{"compound": "Si0.5Ge0.5(100)-(2×1), with one H on each dimer atom", "system": "reaction Ge-H* + Hf(NMe2)4 → Ge-Hf(NMe2)3* + HNMe2 (Hf(NMe2)4 = tetrakis(dimethylamido)hafnium), 1.22 nm² cell", "method": "optB88-vdW//r2SCAN+rVV10", "remark": "r2SCAN+rVV10 missed its lab check on barriers; one random arrangement of the alloy", "ΔE‡ (from the adsorbed state) [eV]": 0.29, "E_TS − E(separated reactants) [eV]": -0.58}
{"compound": "amorphous-phase Al2O3, θ(F) = 7.2 nm⁻²", "system": "ligand transfer F* + BCl3 → Cl* + BFCl2, which hands Cl to a top Al atom (originally bonded to 2 O and 2 F), 1.11 nm² cell", "method": "HSE06-D3(BJ)//r2SCAN+rVV10", "remark": "r2SCAN+rVV10 missed its lab check on barriers; a barrierless path may exist; a lower path may exist; one patch of a glass that a learned potential made; the surface is metastable, as it has a lower form", "ΔE‡ relative to the adsorbed state [eV]": 0.24, "transition-state energy vs. reactants at infinite separation [eV]": -0.30, "energy barrier of the back reaction from the adsorbed products [eV]": 0.59, "effective activation energy E_a,eff (largest uphill climb from any state to a later one, desorption included) [eV]": 0.48}
{"compound": "clean (100)-oriented TiN surface", "system": "reaction toluidine → C7H8N* + H* (by C-H scission, with the H going to the surface's N; toluidine = p-toluidine), 1.16 nm² cell", "method": "RPBE//r2SCAN+rVV10", "remark": "r2SCAN+rVV10 missed its lab check on barriers", "ΔE‡ (from the adsorbed state) [eV]": 1.61, "E_TS − E(separated reactants) [eV]": 1.91}
{"compound": "dimerized Ge(100)-(2×1) surface saturated with one H atom per dimer atom", "system": "reaction GeH4 → GeH3* + H*, 1.28 nm² cell", "method": "optB88-vdW//r2SCAN+rVV10", "remark": "r2SCAN+rVV10 missed its lab check on barriers", "ΔE‡ (from the adsorbed state) [eV]": 1.64, "E_TS − E(separated reactants) [eV]": 1.38}
{"compound": "Si(100)(2×1)-H, one H atop each dimer atom", "system": "etch step (*Si)2(*SiH)SiF + HF(g) + HF(g) → (*Si)2SiF2 + *SiH2 + HF(g) (HF breaking the Si-Si dimer bond, with a second HF as the proton's relay), 1.18 nm² cell", "method": "r2SCAN+rVV10", "remark": "this method missed its lab check on barriers", "ΔE‡ relative to the adsorbed state [eV]": 1.37, "transition-state energy vs. reactants at infinite separation [eV]": 0.64}
{"compound": "β-Si3N4(0001) with surface group densities of 6.0 nm⁻² for OH and 6.0 nm⁻² for NH", "system": "etch step (*N)2(*NH)Si(OH) + H2O(g) → (*N)(*NH)Si(OH)2 + *NH (H2O breaking the Si-N back bond (to *N)), 1.50 nm² cell", "method": "HSE06-D3(BJ)//r2SCAN+rVV10 with a ωB97M-V cluster correction", "remark": "r2SCAN+rVV10 missed its lab check on barriers; the surface is metastable, as it has a lower form", "intrinsic activation barrier (referenced to the adsorbed reactants) [eV]": 2.07, "relative TS energy (separated reactants = 0) [eV]": 1.50, "reverse barrier [eV]": 0.94}
{"compound": "α-cristobalite SiO2(101) with 4.9 single silanols per nm²", "system": "reaction O-AlMe(OiPr)* + O3 → O-AlMe(OCMe2-OOOH)* (oxidant's insertion; following O-H* + AlMe2(OiPr) → O-AlMe(OiPr)* + CH4; the grafted Al is bonded to one O and one OH of the surface), 1.63 nm² cell", "method": "r2SCAN+rVV10", "remark": "not checked against measurements; a lower path may exist; a spin crossing wasn't calculated; one determinant describes ozone poorly; the saddle covers only part of the step", "transition-state energy relative to the adsorbed state [eV]": 0.49, "saddle-point energy relative to the separated reactants [eV]": 0.06}
{"compound": "(110)-oriented rutile TiO2 whose fluorinated surface holds 5.2 terminal and 5.2 bridging F ligands per square nanometre", "system": "etch step *TiF + *O + HF(g) + HF(g) → *TiF-F + *O-H + HF(g) (HF splitting its H-F bond over TiF and O, with a second HF as the proton's relay), 1.15 nm² cell", "method": "HSE06-D3(BJ)//r2SCAN+rVV10", "remark": "not checked against measurements; sensitive to the slab's thickness; the surface is metastable, as it has a lower form", "ΔE‡ relative to the adsorbed state [eV]": 1.54, "transition-state energy vs. reactants at infinite separation [eV]": 0.94, "energy barrier of the back reaction from the adsorbed products [eV]": 0.38}
{"compound": "hydroxylated rutile SnO2(110), with 4.7 terminal OH and 4.7 bridging OH per nm²", "system": "reaction OH* + CF3COOH → O2CCF3* + H2O (surface group's replacement), 1.29 nm² cell", "method": "ωB97M-V//r2SCAN+rVV10", "remark": "not checked against measurements; sensitive to the slab's thickness", "transition-state energy relative to the adsorbed state [eV]": 0.91, "saddle-point energy relative to the separated reactants [eV]": 0.10, "reverse barrier height with respect to the products in their adsorbed state [eV]": 0.93}
{"compound": "clean Re(0001)", "system": "etch step CCl4(g) → CCl3 (on 2 Re) + Cl (on 3 Re), where the CCl3 is held only through its Cl, with no bond from its C to the surface (CCl4 breaking its C-Cl bond), 1.05 nm² cell", "method": "r2SCAN+rVV10", "remark": "not checked against measurements", "ΔE‡ relative to the adsorbed state [eV]": 0.06, "transition-state energy vs. reactants at infinite separation [eV]": -1.48, "overall barrier (largest rise from any state to a later one) [eV]": 0.06}
{"compound": "stepped (0001) surface of 4H-SiC (bilayer step height), all other surface sites capped by H", "system": "reaction SiH2Cl2(g) → SiHCl2* + H* (dissociative adsorption; SiHCl2 goes to the C atom and H to the Si atom) at an atom of a step's edge and a top atom bonded to it (bare C and bare Si), 2.62 nm² cell", "method": "r2SCAN+rVV10", "remark": "this method missed its lab check on barriers", "transition-state energy relative to the adsorbed state [eV]": 0.30, "saddle-point energy relative to the separated reactants [eV]": -0.35, "reverse barrier [eV]": 2.29, "overall energy barrier (largest rise from any state to a later one) [eV]": 0.30}
{"compound": "clean Cu(111)", "system": "reaction C11H19O2* + H2O → Hthd + OH* at a full inhibitor layer of 2,2,6,6-tetramethyl-3,5-heptanedione (enol) (bound by Hthd → C11H19O2* + ½ H2; 1.3 per nm²), 1.48 nm² cell", "method": "rev-vdW-DF2//r2SCAN+rVV10", "remark": "r2SCAN+rVV10 missed its lab check on layers' densities and losses; includes a rearrangement of the surface", "ΔE‡ (from the adsorbed state) [eV]": 0.35}
{"compound": "H/Co(0001) (θ = 1 ML, fcc hollows)", "system": "reaction SiMe3(NMe2) → C5H14NSi* + H* (by C-H scission; SiMe3(NMe2) = (dimethylamino)trimethylsilane), 0.84 nm² cell", "method": "rev-vdW-DF2//r2SCAN+rVV10", "remark": "r2SCAN+rVV10 missed its lab check on barriers", "ΔE‡ (from the adsorbed state) [eV]": 1.87, "E_TS − E(separated reactants) [eV]": 1.29}
{"compound": "clean W(110)", "system": "reaction C2H5O* → C2H4O + H* at a full inhibitor layer of ethanol (bound by EtOH → C2H5O* + ½ H2; 6.7 per nm²), 1.48 nm² cell", "method": "r2SCAN+rVV10", "remark": "this method missed its lab check on layers' densities and losses", "activation energy (E_act) [eV]": 0.73, "ΔE_r (products adsorbed on the surface) [eV]": 0.07, "reaction energy ΔE, products fully separated [eV]": 1.47, "desorption energy of the gaseous by-product [eV]": 1.41}
{"compound": "otherwise adsorbate-free In0.5Ga0.5P(110) surface", "system": "reaction CH3* + H* → CH4(g) (recombinative desorption) at two bonded surface atoms (Ga-CH3 and P-H), 1.36 nm² cell", "method": "RPBE//r2SCAN+rVV10", "remark": "r2SCAN+rVV10 missed its lab check on barriers; a higher saddle may lie on the way; one random arrangement of the alloy", "forward reaction barrier, E_a,fwd [eV]": 1.70, "reverse barrier height with respect to the products in their adsorbed state [eV]": 1.96}
{"compound": "otherwise H-terminated GaN(0001) with one Al atom substituted at the nearest equivalent top-layer site not bonded to the reaction site", "system": "reaction NH2* + H* → NH3(g) (recombinative desorption) at two neighbouring top atoms (Ga-NH2 and Ga-H), H on three top atoms in four, 1.05 nm² cell", "method": "rev-vdW-DF2//r2SCAN+rVV10", "remark": "r2SCAN+rVV10 missed its lab check on barriers; the surface rearranged as it relaxed", "activation barrier from the start of the path [eV]": 1.50, "reverse barrier height with respect to the products in their adsorbed state [eV]": 0.52, "maximum uphill energy along the full pathway through desorption, from any state to any later one [eV]": 2.72}
{"compound": "Si40C44H60 model of a-SiC:H at 42 at% H", "system": "reaction Si-H + HF → Si-F + H2 of one molecule with one Si-H bond, at the bond with the lowest transition state found", "method": "PBE0-D3(BJ) on r2SCAN+rVV10 geometries", "remark": "barely checked against measurements; the glass is a bond-switching model; probably about 0.2 eV too low, to judge by coupled cluster on molecules", "barrier to reaction from the molecule's energetically most favourable state beside the bond [eV]": 1.28}
{"compound": "monoclinic-phase ZrO2(-111) with no adsorbates", "system": "reaction HfCl4 → HfCl3* + Cl* (dissociative adsorption), 1.33 nm² cell", "method": "ωB97M-V//r2SCAN+rVV10", "remark": "r2SCAN+rVV10 missed its lab check on barriers; a lower path may exist", "transition-state energy relative to the adsorbed state [eV]": 0.87, "saddle-point energy relative to the separated reactants [eV]": -2.82, "reverse barrier [eV]": 0.42}
{"compound": "Mo(110) with 3.6 F/nm² on the terrace", "system": "etch step *MoO2 + *F → MoO2F(g) (the Mo is an adatom, and takes F from the terrace), 1.12 nm² cell", "method": "RPBE//r2SCAN+rVV10", "remark": "not checked against measurements; a higher saddle may lie on the way", "ΔE‡ [eV]": 0.98, "energy barrier of the back reaction from the adsorbed products [eV]": 0.26}
{"compound": "Al(111) with 0.9 Cl/nm² on the terrace", "system": "etch step *AlCl + *Cl → AlCl2(g) (the Al is an adatom, and takes Cl from the terrace), 1.10 nm² cell", "method": "RPBE//r2SCAN+rVV10", "remark": "not checked against measurements; the saddle may be that of another motion", "ΔE‡ [eV]": 0.06, "energy barrier of the back reaction from the adsorbed products [eV]": 0.33}
{"compound": "pristine tetragonal SrTiO3(001) with TiO2 termination", "system": "etch step CF4(g) → CF2 (on 1 O) + 2 F (each on 1 Ti) (CF4 breaking its C-F bond), 1.21 nm² cell", "method": "RPBE//r2SCAN+rVV10", "remark": "not checked against measurements", "ΔE‡ relative to the adsorbed state [eV]": 2.42, "transition-state energy vs. reactants at infinite separation [eV]": 2.61, "reverse barrier [eV]": 3.87, "overall barrier (largest rise from any state to a later one) [eV]": 2.61}
{"compound": "H-covered (0001) surface of GaN", "system": "reaction H* + H* → H2(g) (recombinative desorption) at two neighbouring top atoms (Ga-H and Ga-H), H on three top atoms in four, 1.05 nm² cell", "method": "HSE06-D3(BJ)//r2SCAN+rVV10", "remark": "r2SCAN+rVV10 missed its lab check on barriers", "forward reaction barrier, E_a,fwd [eV]": 2.68, "reverse barrier height with respect to the products in their adsorbed state [eV]": 0.35}